NiAs-type VP (P63/mmc), (10-10) surface, 5.4 Å film / PW91 (remark: doubtful: it includes the strain energy of another functional's geometry) / surface energy: 1.6 J/m2